GeSi<sub>2</sub>O<sub>6</sub>(0 0 1) surface [C2/c], 9.0 Å thick layer
functional: r²SCAN
ionization energy: 8.58 eV